Within r2SCAN+rVV10, a (111)-oriented rock-salt MgO/ZnO superlattice (2 and 1 cation planes in turn, stress-free, space group P-3m1) (remark: not checked against measurements) is found to have an effective coordination number of Zn of 6, a maximum displacement of zinc atoms from their ideal sites of 0.00 Å and a maximum displacement of oxygen atoms from their ideal sites of 0.04 Å.
Zn/Mo-codoped ZrO2 in the antipolar Pbca phase, 3.12 cation% Zn and 3.12 cation% Mo (stress-free, one quasi-random Zr30ZnMoO64 cell) was studied in r2SCAN+rVV10, where its effective coordination number of Zn equals 5.8, its average first-shell bond length of Zn equals 2.152 Å, its effective coordination number of Zr equals 6.8, its average first-shell bond length of Zr equals 2.146 Å, its effective coordination number of Mo equals 6.3 and its average first-shell bond length of Mo equals 1.974 Å.
zinc blende Zn0.67Mg0.33O doped with Sn on 4.17% of cation sites, charge-compensated by cation vacancies on 4.17% of cation sites (stress-free, one quasi-random Zn28Mg16Sn2O48 cell) was studied in r2SCAN+rVV10, where its effective coordination number of Zn equals 3.9, its average first-shell bond length of Zn equals 1.964 Å, its effective coordination number of Mg equals 3.9, its average first-shell bond length of Mg equals 1.956 Å, its effective coordination number of Sn equals 3.9 and its average first-shell bond length of Sn equals 1.969 Å.